DFT results

PBE run on Ga₂AlInO₆ in R3, ε_biax = -3% in the (0001) plane, all other strains zero finished: computed bandgap = 2.94 eV